Computed values

Calculations on a vacuum-separated Hf0.5Zr0.5O2 (111) slab containing 5 cation planes and constructed from the non-centrosymmetric orthorhombic structure (space group Pca2_1) (c as the polar axis, Hf layers alternating with Zr layers, each surface carrying 1 adsorbed HF per 45 Å²) with LDA on r2SCAN+rVV10 geometries (remark: not checked against measurements; sensitive to the arrangement of H) yield a vacuum level at the polarization's positive face minus that at its negative face of -1.37 eV.
With r2SCAN on r2SCAN+rVV10 geometries, we obtain for a free-standing (011) film of 8 cation layers cut from polar orthorhombic (Pca21) HfO2 (polar axis c, with 1 × (O replaced by N on the positive face and H⁺ added on the negative face) per 37 Å² cell) (remark: not checked against measurements; sensitive to the arrangement of H) a vacuum level at the polarization's positive face minus that at its negative face of 0.29 eV.
Calculations on a vacuum-separated ZrO2 (111) slab containing 5 cation planes and constructed from the non-centrosymmetric orthorhombic structure (space group Pca2_1) (polar c axis, 1 O replaced by N on the positive surface and as many H⁺ adsorbed on the negative surface per 46 Å² cell) with LDA on r2SCAN+rVV10 geometries (remark: not checked against measurements; sensitive to the arrangement of H) yield a vacuum level at the polarization's positive face minus that at its negative face of 0.42 eV.